Simulation summary

CdTe, strontium-on-cadmium substitution (Sr_Cd) by r2SCAN+rVV10 with HSE06 band edges -> only stable charge 0.00 e
cubic CdS (F-43m), under [100] uniaxial tensile stress by r2SCAN (remark: not checked against measurements; approximate; only a few wavevectors were tested) -> true stress at the first instability (an elastic one) 11.2 GPa, engineering tensile strain at the first instability 22.6 %
MoSSe bilayer (SeMoS/SMoSe from the bottom) with AbA AbA registry, under +4% biaxial strain, stacking listed bottom to top, anions in uppercase by rev-vdW-DF2 (remark: not checked against measurements; sensitive to the choice of valence shells) -> energy relative to AbA BcB stacking 90.12 meV per unit cell, interlayer spacing between the facing atomic planes 3.606 Å
amorphous HfSiO4, reaction Hf-O + HBr → Hf-Br + H-O of one molecule with one Hf-O bond, at one 1.99 Å bond picked for a low transition state, with the attacked Hf bonded to 5 O, and the leaving O to 1 Si and 1 Hf at an angle of 109° to the bond by r2SCAN on r2SCAN+rVV10 geometries (remark: barely checked against measurements; a learned potential made the glass; probably about 0.2 eV too low, to judge by coupled cluster on molecules; the search is unsure in glasses with a metal; the attacked bond doesn't fully break) -> transition-state energy (relative to the free gas and the empty glass) 0.16 eV, activation barrier (from the molecule's lowest state beside the bond) 0.29 eV
elementary step SiCl₃CH₃* + * → SiCl₂CH₃* + Cl* on Mo₅Si₃(110) with Si termination by harmonic transition-state theory on RPBE//rev-vdW-DF2 -> log10 of the backward rate constant in s⁻¹ (300 °C, per site at unit coverages) -0.5, log10 of the reaction probability per collision from the gas (300 °C) -14.6
AlN, germanium-on-aluminum substitution next to interstitial hydrogen (Ge_Al–Hᵢ), charge +1, spin 1/2, about Cs symmetry, nucleus: N with 4 Al at 1.89 to 1.93 Å and 1 H at 2.10 Å, 2.1 Å from the atom with the most spin by r2SCAN on HSE06 geometries (remark: this charge is never the stable one; in a test radical the isotropic part was over 25% off the all-electron value) -> isotropic ¹⁴N hyperfine coupling a 15.3 MHz, axial ¹⁴N hyperfine coupling b (A∥ = a + 2b) 3.97 MHz
Al(C₂H₅)₃ adsorbed on the Al-terminated Al₃Ti(110) surface precovered with 17.1 Al atoms/nm², periodic surface cell of 1.4 square nanometres by rev-vdW-DF2 -> net Bader charge on the adsorbate -0.20 e, work function change on adsorption 0.05 eV, highest harmonic wavenumber of the adsorbate 2984 cm-1
lone Ni ad-atom on Hf(0001) by r2SCAN+rVV10 (remark: this method missed its lab check on metal adatoms; the program warned about an electronic state; the slab's magnetism may be an artefact) -> adsorption energy from the free atom (negative if bound) -4.856 eV